{"compound": "Pr₃Tl₅", "space_group": "Cmcm", "method": "r2SCAN meta-GGA", "mean Bader atomic volume of praseodymium [Å^3]": 24.0, "mean Bader atomic volume of thallium [Å^3]": 32.0}
{"compound": "SrCu₂Al", "space_group": "P6₃/mmc", "method": "r2SCAN meta-GGA", "mean Bader atomic volume of strontium [Å^3]": 21.7, "mean Bader atomic volume of copper [Å^3]": 23.6, "mean Bader atomic volume of aluminum [Å^3]": 15.7}
{"compound": "Rb₄Au₆S₅", "space_group": "P6̄2c", "method": "r²SCAN+rVV10", "mean Bader atomic volume of rubidium [Å^3]": 27.2, "mean Bader atomic volume of gold [Å^3]": 29.1, "mean Bader atomic volume of sulfur [Å^3]": 26.8}
{"compound": "La₂MoO₅", "space_group": "P4/m", "method": "r²SCAN+U", "mean Bader atomic volume of lanthanum [Å^3]": 18.9, "mean Bader atomic volume of molybdenum [Å^3]": 11.9, "mean Bader atomic volume of oxygen [Å^3]": 14.6}
{"compound": "CeAg₂TeO₆", "space_group": "R3̄", "method": "r2SCAN meta-GGA", "mean Bader atomic volume of silver [Å^3]": 17.7, "mean Bader atomic volume of cerium [Å^3]": 15.4, "mean Bader atomic volume of tellurium [Å^3]": 8.4, "mean Bader atomic volume of oxygen [Å^3]": 12.4}
{"compound": "YAgAu₂Ga₂", "space_group": "P3̄m1", "method": "r2SCAN meta-GGA", "mean Bader atomic volume of yttrium [Å^3]": 15.5, "mean Bader atomic volume of silver [Å^3]": 17.5, "mean Bader atomic volume of gold [Å^3]": 25.0, "mean Bader atomic volume of gallium [Å^3]": 15.7}
{"compound": "Rb2Sr2US6", "space_group": "C2/m", "method": "r²SCAN+rVV10", "mean Bader atomic volume of rubidium [Å^3]": 29.1, "mean Bader atomic volume of strontium [Å^3]": 19.1, "mean Bader atomic volume of uranium [Å^3]": 17.4, "mean Bader atomic volume of sulfur [Å^3]": 35.6}
{"compound": "MnZn₂Al", "space_group": "P4/mmm", "method": "r2SCAN meta-GGA", "mean Bader atomic volume of manganese [Å^3]": 13.9, "mean Bader atomic volume of zinc [Å^3]": 15.1, "mean Bader atomic volume of aluminum [Å^3]": 11.2}
{"compound": "alpha-NiS", "method": "r2SCAN meta-GGA", "mean Bader atomic volume of nickel [Å^3]": 9.8, "mean Bader atomic volume of sulfur [Å^3]": 18.2}
{"compound": "Sr₄SnTe₅", "space_group": "I4/mmm", "method": "r²SCAN+rVV10", "mean Bader atomic volume of strontium [Å^3]": 20.4, "mean Bader atomic volume of tin [Å^3]": 28.0, "mean Bader atomic volume of tellurium [Å^3]": 50.3}
{"compound": "SrCa₂Au₂", "space_group": "Cmc2₁", "method": "r2SCAN meta-GGA", "mean Bader atomic volume of strontium [Å^3]": 23.4, "mean Bader atomic volume of calcium [Å^3]": 16.5, "mean Bader atomic volume of gold [Å^3]": 47.9}
{"compound": "Ti5FeCo4", "space_group": "P4/mmm", "method": "r2SCAN meta-GGA", "mean Bader atomic volume of titanium [Å^3]": 9.9, "mean Bader atomic volume of iron [Å^3]": 16.6, "mean Bader atomic volume of cobalt [Å^3]": 16.8}
{"compound": "Ag₃Au₄Ge", "space_group": "I4/mmm", "method": "r2SCAN meta-GGA", "mean Bader atomic volume of silver [Å^3]": 15.8, "mean Bader atomic volume of gold [Å^3]": 19.2, "mean Bader atomic volume of germanium [Å^3]": 15.5}
{"compound": "Ag₂Te", "space_group": "Pmmn", "method": "r2SCAN meta-GGA", "mean Bader atomic volume of silver [Å^3]": 21.1, "mean Bader atomic volume of tellurium [Å^3]": 31.1}
{"compound": "Y₄CoNi₃", "space_group": "Pmm2", "method": "r2SCAN meta-GGA", "mean Bader atomic volume of yttrium [Å^3]": 17.2, "mean Bader atomic volume of cobalt [Å^3]": 24.1, "mean Bader atomic volume of nickel [Å^3]": 23.5}
{"compound": "CsRbSb2Se4", "space_group": "C2", "method": "r²SCAN+rVV10", "mean Bader atomic volume of cesium [Å^3]": 39.1, "mean Bader atomic volume of rubidium [Å^3]": 31.0, "mean Bader atomic volume of antimony [Å^3]": 32.3, "mean Bader atomic volume of selenium [Å^3]": 40.4}
{"compound": "Tm₂Fe₃Si₅", "space_group": "P4/mnc", "method": "r2SCAN meta-GGA", "mean Bader atomic volume of thulium [Å^3]": 14.0, "mean Bader atomic volume of iron [Å^3]": 12.6, "mean Bader atomic volume of silicon [Å^3]": 15.2}
{"compound": "La₂PtTe", "space_group": "R3̄m", "method": "r²SCAN+rVV10", "mean Bader atomic volume of lanthanum [Å^3]": 23.2, "mean Bader atomic volume of platinum [Å^3]": 34.7, "mean Bader atomic volume of tellurium [Å^3]": 41.9}
{"compound": "RbK₂PaS₄", "space_group": "P2/m", "method": "r²SCAN+rVV10", "mean Bader atomic volume of rubidium [Å^3]": 26.5, "mean Bader atomic volume of potassium [Å^3]": 22.7, "mean Bader atomic volume of protactinium [Å^3]": 19.5, "mean Bader atomic volume of sulfur [Å^3]": 35.8}
{"compound": "Ag₂ScSn₃Se₆", "space_group": "C2/m", "method": "r2SCAN meta-GGA", "mean Bader atomic volume of silver [Å^3]": 20.0, "mean Bader atomic volume of scandium [Å^3]": 11.2, "mean Bader atomic volume of tin [Å^3]": 22.4, "mean Bader atomic volume of selenium [Å^3]": 28.8}
{"compound": "K₂VSe₂S", "space_group": "P1̄", "method": "r²SCAN+rVV10", "mean Bader atomic volume of potassium [Å^3]": 21.9, "mean Bader atomic volume of vanadium [Å^3]": 10.8, "mean Bader atomic volume of selenium [Å^3]": 43.5, "mean Bader atomic volume of sulfur [Å^3]": 32.4}
{"compound": "Fe₂Pt₈Cu", "space_group": "C2/m", "method": "r2SCAN meta-GGA", "mean Bader atomic volume of iron [Å^3]": 9.5, "mean Bader atomic volume of platinum [Å^3]": 16.4, "mean Bader atomic volume of copper [Å^3]": 10.3}
{"compound": "C₈H₂₀AgBiI₅N", "space_group": "P1̄", "method": "r²SCAN+rVV10", "mean Bader atomic volume of silver [Å^3]": 23.6, "mean Bader atomic volume of bismuth [Å^3]": 24.9, "mean Bader atomic volume of carbon [Å^3]": 8.8, "mean Bader atomic volume of nitrogen [Å^3]": 7.2, "mean Bader atomic volume of hydrogen [Å^3]": 6.4, "mean Bader atomic volume of iodine [Å^3]": 48.9}
{"compound": "BaLaAgSe3", "space_group": "Pnma", "method": "r²SCAN+rVV10", "mean Bader atomic volume of silver [Å^3]": 20.4, "mean Bader atomic volume of barium [Å^3]": 26.7, "mean Bader atomic volume of lanthanum [Å^3]": 22.4, "mean Bader atomic volume of selenium [Å^3]": 32.3}